First-principles data

## cubic Li2CdF6 in Fm-3m
r2SCAN meta-GGA results
density: 3.398 g/cm³
mean distance to the nearest neighbour: 2.180 Å
lattice constant a: 7.773 Å
mean distance from the Li site to its 12 nearest neighbours: 2.749 Å

## triclinic Ag4Zn2Si2Se5S3 in P1
DFT (PBEsol) results
density: 5.191 g/cm³
mean distance to the nearest neighbour: 2.297 Å
lattice constant a: 6.537 Å
lattice constant b: 6.744 Å
lattice constant c: 8.049 Å
mean distance from S to its 4 nearest neighbours: 2.362 Å

## Ga2PN in P4/mmm
r2SCAN meta-GGA results
density: 5.747 g/cm³
mean distance to the nearest neighbour: 2.365 Å
mean distance from N to its 6 nearest neighbours: 2.371 Å
mean distance from P to its 6 nearest neighbours: 2.371 Å

## hexagonal CaI2 in P-62m
r2SCAN meta-GGA results
density: 4.620 g/cm³
mean distance to the nearest neighbour: 3.321 Å
lattice constant a: 8.592 Å
lattice constant c: 4.956 Å
mean distance from the Ca site to its 9 nearest neighbours: 3.445 Å
measured: CaI2 (P-3m1): density 3.96 g/cm³ (288 to 298 K)

## TlBiF6 in R-3m
r2SCAN meta-GGA results
density: 6.319 g/cm³
mean distance to the nearest neighbour: 2.122 Å
lattice constant a: 7.839 Å
lattice constant c: 7.811 Å
mean distance from the Bi site to its 6 nearest neighbours: 2.008 Å

## MnCoNi10 in C2/m
r2SCAN meta-GGA results
density: 9.017 g/cm³
mean distance to the nearest neighbour: 2.453 Å
lattice constant a: 7.018 Å
lattice constant b: 7.020 Å
lattice constant c: 5.525 Å
β of the conventional cell: 108.5 °

## BiAsO4 in Pbcn
r2SCAN meta-GGA results
density: 7.322 g/cm³
mean distance to the nearest neighbour: 1.822 Å
lattice constant a: 4.906 Å
lattice constant b: 12.15 Å
lattice constant c: 5.295 Å
measured: BiAsO4 (monoclinic, P21/c): density 7.14 g/cm³ (298 K)

## TiVMoRuN2 in C2
r2SCAN meta-GGA results
density: 7.912 g/cm³
mean distance to the nearest neighbour: 2.038 Å
mean distance from Ti to its 3 nearest neighbours: 2.068 Å
mean distance from V to its 3 nearest neighbours: 2.062 Å

## K2PdBr4 in I4/mmm
r2SCAN meta-GGA results
density: 3.505 g/cm³
mean distance to the nearest neighbour: 2.729 Å
lattice constant a: 7.443 Å
lattice constant c: 8.623 Å
mean distance from the K site to its 8 nearest neighbours: 3.406 Å
measured: K2PdBr4 (P4/mmm): density 3.559 g/cm³

## monoclinic Ba2Ga3Si3In2 in C2
DFT (PBEsol) results
density: 5.706 g/cm³
mean distance to the nearest neighbour: 2.785 Å
lattice constant a: 6.709 Å
lattice constant b: 10.32 Å
lattice constant c: 6.703 Å
β of the conventional cell: 90.11 °

## tetragonal TiTaSi in P4/nmm
r2SCAN meta-GGA results
density: 8.608 g/cm³
mean distance to the nearest neighbour: 2.604 Å
lattice constant a: 3.738 Å
lattice constant c: 7.091 Å
mean distance from the Ta site to its 8 nearest neighbours: 2.674 Å

## Mg2La in Fd-3m
DFT (PBEsol) results
density: 3.811 g/cm³
mean distance to the nearest neighbour: 3.245 Å
lattice constant a: 8.679 Å
mean distance from the La site to its 16 nearest neighbours: 3.638 Å
measured: density 3.677 g/cm³, a = 8.787 Å (Cu2Mg type)